Simulation summary

BaInGa2Ge (C2), (100) surface, 9.7 Å film
functional: LDA
remark: doubtful: it includes the strain energy of another functional's geometry
γ$_{surf}$: 0.62 J m-2

intermetallic MgRh$_5$Zn$_4$ (P4/mmm)
functional: PBEsol
mean density of states in a window of roughly ±0.2 eV centred on E$_F$: 0.774 states/eV per atom
G$_{Hill}$: 78.31 GPa
polycrystalline Young's modulus (Hill): 205.1 GPa
elastic modulus C$_{11}$: 244.7 GPa
elastic modulus C$_{12}$: 150.3 GPa
elastic modulus C$_{13}$: 146.6 GPa